Computed values

monoclinic MoSSe (Cm, No. 8) by rVV10 => average volume per atom 19.9 Å³/atom
cubic AuGa7 (Fm-3m, No. 225) by PET-OMat-S (machine-learned potential) => average volume per atom 18.8 Å³/atom
Pb4CdSe5 (I4/m) by BEEF-vdW => average volume per atom 29.7 Å³/atom
triclinic AgBr5INa2Y (P1, No. 1) by DFT (PBEsol) => average volume per atom 32.0 Å³/atom
SiGe (Pmm2) by DFT (PBEsol) => average volume per atom 21.3 Å³/atom
rhombohedral AsIn4NP2 (R3m, No. 160) by PET-MAD-S 1.6 (machine-learned potential) => average volume per atom 23.6 Å³/atom
cubic InLa7 (Fm-3m, No. 225), +4.5% uniaxial strain along [110] by DFT (PBEsol) => average volume per atom 32.3 Å³/atom
tetragonal CdSn2Y (P4/mmm, No. 123) by r²SCAN-L => average volume per atom 25.0 Å³/atom